optB88-vdW predicts that the (10-10) surface of KRhSe2 [P-3m1] (9.9 Å film) has an E_vac − E_VBM of 3.92 eV.